We ran r2SCAN+rVV10 on trigonal FMnSe [P3m1] (+1.5% shear, axes [11-20] and [1-100]) and found that its average nearest-neighbor distance ⟨dNN⟩ is 2.259 Å, its smallest first-neighbour distance of fluorine is 2.140 Å and its distance from F to its farthest first-shell neighbor is 2.183 Å.
We ran r2SCAN meta-GGA on tetragonal Al2S2Te [I41md] (remark: doubtful: two programs disagree under PBEsol) and found that its average nearest-neighbor distance ⟨dNN⟩ is 2.338 Å and its cell length c is 10.19 Å.
We ran r2SCAN meta-GGA on tetragonal Al2MoPt3 [P4/mmm] (lattice fixed to that of MoRu3Al2) and found that its average nearest-neighbor distance ⟨dNN⟩ is 2.566 Å and its average of the 8 shortest interatomic distances from the Pt site is 2.618 Å.
When TiSnTe4 [P3m1] (+1.5% biaxial strain in the (0001) plane, other dimensions held) is calculated with r2SCAN+rVV10, the average nearest-neighbor distance ⟨dNN⟩ is 2.874 Å, the smallest first-neighbour distance of tellurium is 2.817 Å and the distance from Te to its farthest first-shell neighbor is 2.931 Å.
When tetragonal ScY4 [I4/m] (lattice fixed to that of La4Sc) is calculated with r2SCAN meta-GGA, the average nearest-neighbor distance ⟨dNN⟩ is 3.602 Å and the average of the 12 shortest interatomic distances from the Y site is 3.646 Å.
We ran r2SCAN meta-GGA on tetragonal CaGeN [P4/nmm] (+3% axial strain along [001] at fixed cross-section) and found that its average nearest-neighbor distance ⟨dNN⟩ is 2.060 Å, its smallest first-neighbour distance of nitrogen is 1.855 Å and its distance from N to its farthest first-shell neighbor is 1.855 Å.
When cubic Rh3Sb [Pm-3m] ((001) in-plane biaxial strain of +2.4%, no out-of-plane cell relaxation) is calculated with r2SCAN meta-GGA, the average nearest-neighbor distance ⟨dNN⟩ is 2.810 Å, the smallest first-neighbour distance of antimony is 2.810 Å and the distance from Sb to its farthest first-shell neighbor is 2.843 Å.
We ran r2SCAN meta-GGA on tetragonal BiVO4 (bismuth orthovanadate) [I41/amd] (lattice fixed to that of YVO4) and found that its average nearest-neighbor distance ⟨dNN⟩ is 1.797 Å and its average of the 8 shortest interatomic distances from the Bi site is 2.379 Å.
We ran r2SCAN meta-GGA on hexagonal KO2Sc [P63/mmc] (lattice fixed to that of KLuO2) and found that its average nearest-neighbor distance ⟨dNN⟩ is 2.364 Å and its average of the 6 shortest interatomic distances from the Sc site is 2.214 Å.
We ran r2SCAN meta-GGA on hexagonal Mn2N (dimanganese nitride) [P63/mmc] ((0001) in-plane biaxial strain of +3.6%, no out-of-plane cell relaxation) and found that its average nearest-neighbor distance ⟨dNN⟩ is 1.983 Å, its smallest first-neighbour distance of nitrogen is 1.983 Å and its distance from N to its farthest first-shell neighbor is 1.983 Å.
When 3R-tantalum(IV) sulfide [R3m] (-3% axial strain along [0001] at fixed cross-section) is calculated with r2SCAN+D3(BJ), the average nearest-neighbor distance ⟨dNN⟩ is 2.462 Å, the smallest first-neighbour distance of tantalum is 2.461 Å and the distance from Ta to its farthest first-shell neighbor is 2.464 Å.
When orthorhombic InN4Sc2Y [Pmm2] ((010) in-plane biaxial strain of +2%, no out-of-plane cell relaxation) is calculated with r2SCAN meta-GGA, the average nearest-neighbor distance ⟨dNN⟩ is 2.310 Å, the smallest first-neighbour distance of scandium is 2.286 Å and the distance from Sc to its farthest first-shell neighbor is 2.333 Å.
When SrRh2As2 [P3221] (on the lattice of SrRh2P2) is calculated with r2SCAN meta-GGA, the average nearest-neighbor distance ⟨dNN⟩ is 2.454 Å and the average of the 4 shortest interatomic distances from the As site is 2.352 Å.
When tetragonal BaIr2Si2 [I4/mmm] (lattice fixed to that of BaCo2Si2) is calculated with DFT (PBEsol), the average nearest-neighbor distance ⟨dNN⟩ is 2.507 Å and the average of the 4 shortest interatomic distances from the Ir site is 2.329 Å.
When tetragonal H4PtSr2 [I4/mmm] ((001) in-plane biaxial strain of +2%, no out-of-plane cell relaxation) is calculated with HSE06 hybrid DFT, the average nearest-neighbor distance ⟨dNN⟩ is 2.106 Å, the smallest first-neighbour distance of strontium is 2.446 Å and the distance from Sr to its farthest first-shell neighbor is 2.795 Å.
When rhombohedral N2Zr3 [R-3m] (lattice fixed to that of Ti3N2) is calculated with r2SCAN meta-GGA, the average nearest-neighbor distance ⟨dNN⟩ is 2.129 Å and the first-shell ⟨d⟩ at the Zr site is 2.129 Å.
When NbNi2Mg [P4/mmm] (on the lattice of NbNi2In) is calculated with r2SCAN meta-GGA, the average nearest-neighbor distance ⟨dNN⟩ is 2.633 Å and the average of the 14 shortest interatomic distances from the Mg site is 2.954 Å.
When cubic CMg2Sc6 [Fm-3m] (lattice fixed to that of Mg2Sc6O) is calculated with r2SCAN meta-GGA, the average nearest-neighbor distance ⟨dNN⟩ is 2.455 Å and the average of the 6 shortest interatomic distances from the C site is 2.236 Å.
We ran r2SCAN meta-GGA on monoclinic AlIn4P2Sb3 [Cm] ((001) in-plane biaxial strain of +1%, no out-of-plane cell relaxation) and found that its average nearest-neighbor distance ⟨dNN⟩ is 2.599 Å, its smallest first-neighbour distance of aluminum is 2.384 Å and its distance from Al to its farthest first-shell neighbor is 2.700 Å.
When tetragonal IrNiW2 [P4/mmm] (lattice fixed to that of W2IrRh) is calculated with r2SCAN meta-GGA, the average nearest-neighbor distance ⟨dNN⟩ is 2.727 Å and the average of the 12 shortest interatomic distances from the Ni site is 2.730 Å.
We ran r2SCAN meta-GGA on orthorhombic Al4GaN5 [Imm2] (+1% axial strain along [100] at fixed cross-section) and found that its average nearest-neighbor distance ⟨dNN⟩ is 1.896 Å, its smallest first-neighbour distance of gallium is 1.951 Å and its distance from Ga to its farthest first-shell neighbor is 1.960 Å.
When In3GaAlSb5 [R3m] (+1.5% shear strain between [0001] and [1-100]) is calculated with r2SCAN meta-GGA, the average nearest-neighbor distance ⟨dNN⟩ is 2.731 Å, the smallest first-neighbour distance of antimony is 2.658 Å and the distance from Sb to its farthest first-shell neighbor is 2.841 Å.
We ran r2SCAN meta-GGA on hexagonal CuScSn [P63mc] (lattice fixed to that of CuTiSn) and found that its average nearest-neighbor distance ⟨dNN⟩ is 2.636 Å and its average of the 14 shortest interatomic distances from the Sc site is 2.967 Å.
We ran r2SCAN meta-GGA on cubic AlCoNbNi [F-43m] (+2% axial strain along [111] at fixed cross-section) and found that its average nearest-neighbor distance ⟨dNN⟩ is 2.585 Å, its smallest first-neighbour distance of nickel is 2.583 Å and its distance from Ni to its farthest first-shell neighbor is 2.648 Å.
We ran r2SCAN meta-GGA on CdAlSbTe [R3m] (on the lattice of CdAlBiTe) and found that its average nearest-neighbor distance ⟨dNN⟩ is 2.737 Å and its average of the 4 shortest interatomic distances from the Sb site is 2.767 Å.
We ran r2SCAN meta-GGA on orthorhombic Ga2N3Sc [Imm2] (lattice fixed to that of ScIn2N3) and found that its average nearest-neighbor distance ⟨dNN⟩ is 2.103 Å and its average of the 4 shortest interatomic distances from the Ga site is 2.115 Å.
We ran HSE06 hybrid DFT on rhombohedral HgS4Te2Zn5 [R3] (+4.5% shear, axes [11-20] and [0001]) and found that its average nearest-neighbor distance ⟨dNN⟩ is 2.415 Å, its smallest first-neighbour distance of zinc is 2.325 Å and its distance from Zn to its farthest first-shell neighbor is 2.668 Å.
When cubic Cu4MgNb [F-43m] (lattice fixed to that of MgZrCu4) is calculated with r2SCAN meta-GGA, the average nearest-neighbor distance ⟨dNN⟩ is 2.616 Å and the average of the 16 shortest interatomic distances from the Nb site is 2.936 Å.
We ran HSE06 hybrid DFT on cubic F6IrNaTl2 [Fm-3m] (lattice fixed to that of K2NaIrF6) and found that its average nearest-neighbor distance ⟨dNN⟩ is 2.228 Å and its average of the 12 shortest interatomic distances from the Tl site is 2.996 Å.
When rhombohedral CdSe (cadmium(II) selenide) [R3m] (lattice fixed to that of CdS) is calculated with r2SCAN meta-GGA, the average nearest-neighbor distance ⟨dNN⟩ is 2.545 Å and the average of the 4 shortest interatomic distances from the Se site is 2.546 Å.
We ran r2SCAN meta-GGA on cubic CrO2 (chromium(IV) oxide) [Fm-3m] (lattice fixed to that of WO2) and found that its average nearest-neighbor distance ⟨dNN⟩ is 2.123 Å and its average of the 8 shortest interatomic distances from the Cr site is 2.123 Å.
We ran r2SCAN meta-GGA on Hf3GeO8 [C2/m] (on the lattice of Ti3GeO8) and found that its average nearest-neighbor distance ⟨dNN⟩ is 1.899 Å and its average of the 6 shortest interatomic distances from the Hf site is 2.008 Å.